Simulation summary

| formula | system | functional | remark | Ga 1s BE shift (initial state only) vs. mean Ga BE of the defect-free film [eV] | initial-state Ga 1s core-level shift (CLS) from the same atom's binding energy in the pristine structure [eV] |
|---|---|---|---|---|---|
| amorphous InGaZnO4 (cooled at 270 K/ps) | Ga atom (bonded to 4 O; 2.37 Å from the defect) at interstitial H (charge -1; as a hydroxyl; nearest metals Ga at 2.4 Å, In at 2.6 Å, In at 2.6 Å, Zn at 3.0 Å and Ga at 3.2 Å) | DFT (r2SCAN) | not checked against measurements; a learned potential made the glass; it may ionize in a larger cell; metals trap two of the electrons, and in HSE06 such forms are almost never as stable as charge +1; includes a lasting rearrangement of the glass; without the cell's charged background, about 0.2 eV higher per unit of positive charge; with the core hole its sign may differ | 0.06 | 0.24 |
| amorphous Ga2O3 | Ga atom (bonded to 4 O; 3.89 Å from the defect) at an O vacancy holding one H (charge -1; as H on metal; the missing O was bonded to 3 Ga; nearest metals Ga at 1.7 Å, Ga at 1.8 Å, Ga at 2.5 Å, Ga at 3.0 Å and Ga at 3.7 Å) | DFT (r2SCAN) | not checked against measurements; a learned potential made the glass; metals trap two of the electrons, and in HSE06 such forms are almost never as stable as charge +1; without the cell's charged background, about 0.2 eV higher per unit of positive charge; with the core hole its sign may differ | 0.15 | -0.04 |
| non-crystalline In-Ga oxide of metal composition In:Ga = 1:1 | Ga atom (bonded to 4 O; 2.85 Å from the defect) at an O vacancy holding one H (charge +1; as H on metal; the missing O was bonded to 2 In and 1 Ga; nearest metals In at 1.8 Å, In at 2.0 Å, Ga at 2.8 Å, In at 3.6 Å and Ga at 3.7 Å) | DFT (r2SCAN) | not checked against measurements; a learned potential made the glass; includes a lasting rearrangement of the glass; without the cell's charged background, about 0.2 eV higher per unit of positive charge; with the core hole its sign may differ | -0.02 | 0.11 |
| amorphous In-Ga-Zn oxide (In:Ga:Zn = 1:3:2) | Ga atom (bonded to 4 O; 2.75 Å from the defect) at interstitial H (charge +1; as a hydroxyl; nearest metals Ga at 2.4 Å, Zn at 2.6 Å, In at 2.6 Å, Ga at 2.7 Å and Zn at 2.9 Å) | DFT (r2SCAN) | not checked against measurements; a learned potential made the glass; without the cell's charged background, about 0.2 eV higher per unit of positive charge; with the core hole its sign may differ | 0.19 | 0.03 |
| amorphous phase of In-Ga-Zn-O with 2:2:1 cation stoichiometry | Ga atom (bonded to 6 O; 3.81 Å from the defect) at interstitial H (charge -1; as H on metal; nearest metals Ga at 1.7 Å, Zn at 1.8 Å, Zn at 2.7 Å, Ga at 3.0 Å and Ga at 3.1 Å) | DFT (r2SCAN) | not checked against measurements; a learned potential made the glass; usually not the lowest form at this charge; without the cell's charged background, about 0.2 eV higher per unit of positive charge; with the core hole its sign may differ | -0.64 | -0.29 |
| non-crystalline In-Ga oxide of metal composition In:Ga = 1:5 | Ga atom (bonded to 5 O; 3.84 Å from the defect) at interstitial H (charge +1; as a hydroxyl; nearest metals Ga at 2.4 Å, Ga at 2.6 Å, In at 2.7 Å, Ga at 2.9 Å and Ga at 3.6 Å) | DFT (r2SCAN) | not checked against measurements; a learned potential made the glass; without the cell's charged background, about 0.2 eV higher per unit of positive charge; with the core hole its sign may differ | -0.34 | 0.03 |
| amorphous phase of In-Ga-Zn-O with 1:2:1 cation stoichiometry | Ga atom (bonded to 4 O; 3.21 Å from the defect) at interstitial H (charge -1; as H on metal; nearest metals Ga at 1.6 Å, Zn at 2.1 Å, Ga at 2.7 Å, Ga at 3.1 Å and Ga at 3.2 Å) | DFT (r2SCAN) | not checked against measurements; a learned potential made the glass; usually not the lowest form at this charge; includes a lasting rearrangement of the glass; without the cell's charged background, about 0.2 eV higher per unit of positive charge; with the core hole its sign may differ | 0.22 | 0.40 |
| amorphous In-Ga-Zn oxide (In:Ga:Zn = 5:1:3) | Ga atom (bonded to 4 O; 2.93 Å from the defect) at an O vacancy (charge +2; the missing O was bonded to 1 In, 1 Ga and 2 Zn; nearest metals Zn at 2.0 Å, Zn at 2.3 Å, In at 2.6 Å, Ga at 2.9 Å and Ga at 3.2 Å) | DFT (r2SCAN) | not checked against measurements; a learned potential made the glass; includes a lasting rearrangement of the glass; without the cell's charged background, about 0.2 eV higher per unit of positive charge; with the core hole its sign may differ | -0.12 | -0.13 |